Calculated properties

At the DFT-PBEsol level, an ordered TiGe0.5Si1.5(100) slab in C2 (film 4.2 angstroms in thickness) shows a surface energy of 1.74 J/m².

At the HSE06@PBE level, a 2D sheet of GST124 (GeSb2Te4) shows a computed widest gap near the Fermi level of 0.640 eV and a computed gap between filled and empty levels of 0.640 eV.

At the DFT-PBEsol level, the point defect v_As (q = 0) (site 3 of 3) in ordered In0.5Ga0.5P0.5As0.5 in P1 (periodic cell with 24 atoms) shows a mean outward shift of the defect site's first shell of neighbours of -0.198 Å and a largest shift of a host atom of 0.521 Å.

At the DFT (LDA) level, a HfS4Sn(110) slab in Imma (film 10.3 angstroms in thickness) (remark: doubtful: it includes the strain energy of another functional's geometry) shows a surface energy of 0.51 J/m².

At the DFT (LDA) level, the point defect Hf_i (q = 0) in ordered Hf0.5Zr0.5C in R-3m (28-atom supercell, elemental reference states) (remark: doubtful: it includes the strain energy of another functional's geometry) shows a defect formation energy of 8.20 eV.

At the DFT-PBEsol level, the point defect Ge_Si (q = 0) in GeSiW in I4mm (periodic cell with 27 atoms) shows a density of states within about 0.4 eV of the Fermi level of 0.203 states/eV per atom.

At the DFT (LDA) level, a sheet of ZrNCl in R-3m (2 layers) shows a mean electron mass of 0.59 electron masses.

According to r2SCAN+rVV10, a 2D sheet of S2Se4Sn3 in R3 (2-layer-thick film) (remark: doubtful) has an electron affinity of 5.42 eV.

At the PET-MAD-S 1.6 (machine-learned potential) level, a B2 cesium hydride(110) slab (film 21.8 angstroms in thickness) shows a surface energy of 0.18 J/m².

According to PET-MAD-S 1.6 (machine-learned potential), ordered InSe0.75S0.25 in Pm-3m has a volume of 24.6 Å³ per atom.

At the vdW-DF2 level, a sheet of B2CTe in P3m1 (3 layers) shows a computed band gap of 0.00 eV.

At the DFT-PBEsol level, the point defect Br_S in SSe2Y2 in P-6m2 (-1% biaxial strain in the (0001) plane (indexed on the ordered cell), 1 in 7) shows a lattice constant a of 4.281 Å, a lattice constant c of 8.933 Å, a mean distance from the doped site to its 3 nearest neighbours of 2.639 Å and a change in volume per atom of -0.221 %.

At the DFT-PBE level, a ZB indium phosphide(110) slab (film 4.2 angstroms in thickness) shows a surface energy of 0.46 J/m². When it is measured, the surface energy is 0.86 J/m² (single crystal, (110) face, indentation bend fracture).

According to revPBE, the point defect Ge_As (site 2 of 3) in a sheet of ordered SiAs0.5P0.5 (16.7% Ge-doped) has a work function of 5.51 eV.

According to DFT (LDA), the (11-20) surface of Ge3C in P-6m2 (7.2 Å film) (remark: doubtful: it includes the strain energy of another functional's geometry) has a surface energy of 0.26 J/m².

At the DFT-PBEsol level, zinc metastannate (ZnSnO3) in C2/m (remark: doubtful) shows a mean electronic relative permittivity of 4.898.